First-principles data

| formula | case | theory | remark | s-orbital spin population in the atom's PAW sphere [electrons] | p-projected spin density integrated over the atomic PAW sphere [electrons] | d spin density integrated over the atom's PAW sphere [electrons] |
|---|---|---|---|---|---|---|
| reduced-density amorphous InGaZnO₄ (ρ = 5.53 g cm⁻³) | In atom (neighbours O at 2.09, 2.09, 2.12, 2.13 and 2.30 Å; nearest metal Zn at 3.06 Å; 4.6 Å from the defect) at an O vacancy (charge +1; the missing O was bonded to 2 In, 1 Ga and 1 Zn; nearest metals Zn at 1.7 Å, Ga at 1.9 Å, In at 2.3 Å, In at 2.7 Å and Zn at 3.8 Å) | LAK on r²SCAN geometries | a learned potential made the glass; this form is never the stable one in HSE06 | 0.002 | 0.000 | 0.000 |